Simulation summary

r2SCAN+U predicts that Ba2BiCoO6 [I4/mmm] has a Co 3d electron count per atom (filled states) of 6.8, a VBM-referenced center of mass of the occupied Co 3d partial DOS of -5.14 eV, an O 2p electron count per atom (filled states) of 5.2 and a VBM-referenced center of mass of the occupied O 2p partial DOS of -2.30 eV. r2SCAN meta-GGA gives Cu3F8 [P2_1/c] a Cu 3d electron count per atom (filled states) of 8.8, a VBM-referenced center of mass of the occupied Cu 3d partial DOS of -3.16 eV, a F 2p electron count per atom (filled states) of 5.6 and a VBM-referenced center of mass of the occupied F 2p partial DOS of -3.27 eV. r2SCAN+rVV10 gives C12H20Ge2O2 [P2_1/c] a C 2p electron count per atom (filled states) of 3.1, a VBM-referenced center of mass of the occupied C 2p partial DOS of -3.97 eV, an O 2p electron count per atom (filled states) of 4.5 and a VBM-referenced center of mass of the occupied O 2p partial DOS of -3.55 eV. r2SCAN meta-GGA predicts that Ra2MgUO6 [Fm-3m] has a U 6d electron count per atom (filled states) of 1.9, a VBM-referenced center of mass of the occupied U 6d partial DOS of -2.97 eV, a U 5f electron count per atom (filled states) of 2.5, a VBM-referenced center of mass of the occupied U 5f partial DOS of -1.74 eV, an O 2p electron count per atom (filled states) of 5.0 and a VBM-referenced center of mass of the occupied O 2p partial DOS of -1.74 eV. r2SCAN meta-GGA gives TiNi6Ge [P4/mmm] a Ge 4p electron count per atom (filled states) of 3.1 and a barycentre of the filled part of the Ge 4p band referenced to the Fermi energy of -5.03 eV. r2SCAN+rVV10 predicts that C26H32N4NiO4P2S4 [P-1] has a N 2p electron count per atom (filled states) of 3.9, a VBM-referenced center of mass of the occupied N 2p partial DOS of -5.67 eV, a H 1s electron count per atom (filled states) of 0.6, a VBM-referenced center of mass of the occupied H 1s partial DOS of -6.62 eV, a Ni 3d electron count per atom (filled states) of 8.4 and a VBM-referenced center of mass of the occupied Ni 3d partial DOS of -1.83 eV. r2SCAN+rVV10 predicts that KNiAs [C2/m] has an As 4p electron count per atom (filled states) of 4.1 and a barycentre of the filled part of the As 4p band referenced to the Fermi energy of -2.96 eV. r2SCAN+rVV10 gives Ba3Pd4Sb4 [C2/m] a Ba 5p electron count per atom (filled states) of 6.0, a barycentre of the filled part of the Ba 5p band referenced to the Fermi energy of -13.45 eV, a Pd 4d electron count per atom (filled states) of 9.5, a barycentre of the filled part of the Pd 4d band referenced to the Fermi energy of -2.92 eV, a Sb 5s electron count per atom (filled states) of 1.7 and a barycentre of the filled part of the Sb 5s band referenced to the Fermi energy of -9.49 eV. r2SCAN+rVV10 gives RbMgAlCl6 [P-31c] a Rb 4p electron count per atom (filled states) of 6.0, a VBM-referenced center of mass of the occupied Rb 4p partial DOS of -8.34 eV, an Al 3p electron count per atom (filled states) of 1.5, a Cl 3p electron count per atom (filled states) of 5.6 and a VBM-referenced center of mass of the occupied Cl 3p partial DOS of -1.32 eV. r2SCAN meta-GGA predicts that NpGe3 [Pm-3m] has a Np 6d electron count per atom (filled states) of 2.8, a barycentre of the filled part of the Np 6d band referenced to the Fermi energy of -4.22 eV, a Np 5f electron count per atom (filled states) of 4.2, a barycentre of the filled part of the Np 5f band referenced to the Fermi energy of -1.10 eV, a Ge 4s electron count per atom (filled states) of 1.4 and a barycentre of the filled part of the Ge 4s band referenced to the Fermi energy of -8.22 eV. r2SCAN+rVV10 gives Rb3TlNp2Te6 [C2/m] a Rb 4p electron count per atom (filled states) of 6.0, a barycentre of the filled part of the Rb 4p band referenced to the Fermi energy of -11.25 eV, a Tl 6s electron count per atom (filled states) of 1.9, a barycentre of the filled part of the Tl 6s band referenced to the Fermi energy of -4.26 eV, a Tl 6p electron count per atom (filled states) of 1.2 and a Np 6d electron count per atom (filled states) of 2.2. r2SCAN meta-GGA predicts that Nb2FeB2 [Immm] has a Nb 4d electron count per atom (filled states) of 4.1, a barycentre of the filled part of the Nb 4d band referenced to the Fermi energy of -2.77 eV, a Fe 3d electron count per atom (filled states) of 6.6, a barycentre of the filled part of the Fe 3d band referenced to the Fermi energy of -2.70 eV, a B 2p electron count per atom (filled states) of 2.6 and a barycentre of the filled part of the B 2p band referenced to the Fermi energy of -3.78 eV. r2SCAN+rVV10 predicts that C12H18N2S4 [P2_1/c] has a S 3p electron count per atom (filled states) of 4.0 and a VBM-referenced center of mass of the occupied S 3p partial DOS of -2.57 eV. r2SCAN meta-GGA predicts that Y3MgNi14 [R3m] has an Y 4d electron count per atom (filled states) of 2.4, a barycentre of the filled part of the Y 4d band referenced to the Fermi energy of -2.79 eV, a Ni 3d electron count per atom (filled states) of 8.9 and a barycentre of the filled part of the Ni 3d band referenced to the Fermi energy of -1.95 eV. r2SCAN meta-GGA gives Au2AgGa [P4/mmm] a Ga 4p electron count per atom (filled states) of 2.4 and a barycentre of the filled part of the Ga 4p band referenced to the Fermi energy of -4.17 eV. r2SCAN meta-GGA gives Ba2CaUO6 [C2/m] an O 2p electron count per atom (filled states) of 4.9 and a VBM-referenced center of mass of the occupied O 2p partial DOS of -1.65 eV. r2SCAN+rVV10 gives CrSbTe4 [C2/m] a Cr 3d electron count per atom (filled states) of 4.9, a barycentre of the filled part of the Cr 3d band referenced to the Fermi energy of -2.01 eV, a Sb 5s electron count per atom (filled states) of 1.8, a barycentre of the filled part of the Sb 5s band referenced to the Fermi energy of -9.33 eV, a Sb 5p electron count per atom (filled states) of 2.9 and a Te 5s electron count per atom (filled states) of 1.9. r2SCAN meta-GGA predicts that Y2Ru5ZnB2 [P4/mbm] has an Y 4d electron count per atom (filled states) of 2.1, a barycentre of the filled part of the Y 4d band referenced to the Fermi energy of -2.54 eV, a Ru 4d electron count per atom (filled states) of 7.4, a barycentre of the filled part of the Ru 4d band referenced to the Fermi energy of -2.12 eV, a Zn 3d electron count per atom (filled states) of 9.9 and a barycentre of the filled part of the Zn 3d band referenced to the Fermi energy of -6.79 eV. r2SCAN meta-GGA gives LaZn2Ga4 [Cmmm] a Ga 4s electron count per atom (filled states) of 1.2, a barycentre of the filled part of the Ga 4s band referenced to the Fermi energy of -5.96 eV, a Ga 4p electron count per atom (filled states) of 2.2 and a barycentre of the filled part of the Ga 4p band referenced to the Fermi energy of -3.74 eV. r2SCAN+rVV10 predicts that PdSe2 [Cmce] has a Pd 4d electron count per atom (filled states) of 8.7, a barycentre of the filled part of the Pd 4d band referenced to the Fermi energy of -4.19 eV, a Se 4p electron count per atom (filled states) of 4.3 and a barycentre of the filled part of the Se 4p band referenced to the Fermi energy of -3.51 eV. r2SCAN+U predicts that K2NpTaO6 [Fm-3m] has a Ta 5d electron count per atom (filled states) of 2.3, a VBM-referenced center of mass of the occupied Ta 5d partial DOS of -4.48 eV, an O 2p electron count per atom (filled states) of 4.8 and a VBM-referenced center of mass of the occupied O 2p partial DOS of -3.07 eV. r2SCAN meta-GGA gives La3Ir2Zn [Pnma] a La 5d electron count per atom (filled states) of 2.2, a barycentre of the filled part of the La 5d band referenced to the Fermi energy of -2.27 eV, a La 4f electron count per atom (filled states) of 0.2, a barycentre of the filled part of the La 4f band referenced to the Fermi energy of -1.96 eV, an Ir 5d electron count per atom (filled states) of 8.1 and a barycentre of the filled part of the Ir 5d band referenced to the Fermi energy of -2.46 eV. r2SCAN+rVV10 gives SnBi [Imm2] a Bi 6p electron count per atom (filled states) of 3.1 and a barycentre of the filled part of the Bi 6p band referenced to the Fermi energy of -2.88 eV. r2SCAN meta-GGA gives ScRuB2 [Pnma] a Sc 3d electron count per atom (filled states) of 1.8, a barycentre of the filled part of the Sc 3d band referenced to the Fermi energy of -2.45 eV, a Ru 4d electron count per atom (filled states) of 7.1, a barycentre of the filled part of the Ru 4d band referenced to the Fermi energy of -3.16 eV, a B 2p electron count per atom (filled states) of 2.6 and a barycentre of the filled part of the B 2p band referenced to the Fermi energy of -4.27 eV.